We ran SCAN+rVV10 on the neutral Va_{O} defect (site 4 of 8) in monoclinic LaAlTa2O8 (Cm) (48-atom cell) and found that its total magnetization of the cell is 2 Bohr magnetons and its largest on-site spin moment is 0.841 Bohr magnetons. We ran r²SCAN on the Re_{Si} defect (4-fold site) in hexagonal BaSi4O9 (P-6c2) (1 in 8) and found that its total magnetization of the cell is 1 Bohr magnetons and its largest on-site spin moment is 0.513 Bohr magnetons. When the Er_{Nb} defect in cubic Ca2Nb2O7 (Fd-3m) (1 in 8) is calculated with GGA-PBEsol, the total magnetization of the cell is 5 Bohr magnetons and the largest on-site spin moment is 3.098 Bohr magnetons. When a neutral C interstitial in Fe3GaSi2 (P6/mmm) (36-atom cell) is calculated with r²SCAN (remark: doubtful), the total magnetization of the cell is 31.76 Bohr magnetons. When the Cl_{Te} defect (6-fold site) in sulphotsumoite (Bi3Te2S) (1 in 12) is calculated with HSE06+D3(BJ) (remark: doubtful), the total magnetization of the cell is 0.500 Bohr magnetons and the largest on-site spin moment is 0.024 Bohr magnetons. When a neutral Mg vacancy (site 2 of 3) in Mg3Cd5S8 (R3m) (48-atom cell) is calculated with r²SCAN, the total magnetization of the cell is 1.94 Bohr magnetons and the largest on-site spin moment is 0.304 Bohr magnetons. We ran r²SCAN+D3(BJ) on the Sb_{Se} defect (site 1 of 2) in orthorhombic ordered CdS0.25Se0.75 (Pmn21) (1 in 12) and found that its total magnetization of the cell is 1 Bohr magnetons and its largest on-site spin moment is 0.314 Bohr magnetons. When the Hf_{W} defect in scheelite-type SrWO4 (25% Hf) is calculated with r²SCAN+rVV10, the total magnetization of the cell is 2 Bohr magnetons. When the Re_{Ni} defect in tetragonal NiTa2O6 (P42/mnm) (1 in 4) is calculated with GGA-PBEsol, the total magnetization of the cell is 7 Bohr magnetons and the largest on-site spin moment is 1.415 Bohr magnetons. We ran r²SCAN on Au substituting for Hg in TlHgAsS3 (Cmce) (1 in 4) (remark: doubtful) and found that its total magnetization of the cell is 0.111 Bohr magnetons and its largest on-site spin moment is 0.030 Bohr magnetons. We ran r²SCAN on Te substituting for S (next to 1 Ag, 2 Cr and 1 Ti) in AgCrTiS4 (I212121) (1 in 16) and found that its total magnetization of the cell is 12 Bohr magnetons and its largest on-site spin moment is 2.918 Bohr magnetons. When the neutral Va_{Cs} defect (10-fold site) in tetragonal Cs3MnCl5 (I4/mcm) (36-atom cell) is calculated with r²SCAN+rVV10, the total magnetization of the cell is 19 Bohr magnetons and the largest on-site spin moment is 4.346 Bohr magnetons. We ran r²SCAN on the Pb_{Al} defect in orthorhombic LuAlO3 (Imma) (1 in 8) and found that its total magnetization of the cell is 1 Bohr magnetons and its largest on-site spin moment is 0.209 Bohr magnetons. When the neutral Va_{Cs} defect in cubic Cs2InCrI6 (Fm-3m) (40-atom cell) is calculated with r²SCAN (remark: not the ground state; doubtful: the moment doesn't fit the electron count, so bands are partly filled on this k-mesh), the total magnetization of the cell is 12 Bohr magnetons and the largest on-site spin moment is 3.294 Bohr magnetons. When the Si_{Ge} defect in monoclinic La2NiGeO6 (C2/m) (1 in 4) is calculated with r²SCAN (remark: not the ground state), the total magnetization of the cell is 8 Bohr magnetons and the largest on-site spin moment is 1.677 Bohr magnetons. When the neutral Va_{Cs} defect (6-fold site) in tetragonal Cs3GeF7 (P4/mbm) (44-atom cell) is calculated with r²SCAN+D3(BJ), the total magnetization of the cell is 1 Bohr magnetons and the largest on-site spin moment is 0.314 Bohr magnetons. When the Ni_{Bi} defect in trirutile-type MgBi2O6 (1 in 8) is calculated with r²SCAN+rVV10, the total magnetization of the cell is 1 Bohr magnetons and the largest on-site spin moment is 0.162 Bohr magnetons. We ran GGA-PBEsol on the In_{Zn} defect in monoclinic Mg2ZnS3 (Cc) (1 in 6) (remark: doubtful: the moment doesn't fit the electron count, so bands are partly filled on this k-mesh) and found that its total magnetization of the cell is 0.889 Bohr magnetons and its largest on-site spin moment is 0.205 Bohr magnetons. We ran rev-vdW-DF2 on a neutral Cl vacancy in ZrSHCl (R3m) (28-atom cell) and found that its total magnetization of the cell is 1 Bohr magnetons and its largest on-site spin moment is 0.133 Bohr magnetons. When the P_{S} defect (next to 2 Cr and 1 Sb) in orthorhombic CrSbS3 (Pnma) (1 in 24) is calculated with DFT-LDA, the total magnetization of the cell is 23 Bohr magnetons and the largest on-site spin moment is 3.199 Bohr magnetons. When the neutral Va_{Ga} defect (site 1 of 6) in monoclinic Ga6P3As2Sb (Pm) (24-atom cell) is calculated with r²SCAN (remark: doubtful), the total magnetization of the cell is 0.945 Bohr magnetons. We ran SOGGA on the neutral Cu_{Hf} defect in orthorhombic KCuHfS3 (Cmcm) (36-atom cell) (remark: doubtful: the moment doesn't fit the electron count, so bands are partly filled on this k-mesh) and found that its total magnetization of the cell is 0.692 Bohr magnetons and its largest on-site spin moment is 0.186 Bohr magnetons. We ran PBEsol+U on Co substituting for Nb in Mg3Nb6O11 (P-3m1) (1 in 12) and found that its total magnetization of the cell is 2.002 Bohr magnetons and its largest on-site spin moment is 2.176 Bohr magnetons. We ran DFT-LDA on the Pb_{Na} defect (site 2 of 2) in tetragonal Na2CdTiO4 (I-4) (25% Pb) (remark: doubtful) and found that its total magnetization of the cell is 0.455 Bohr magnetons and its largest on-site spin moment is 0.053 Bohr magnetons.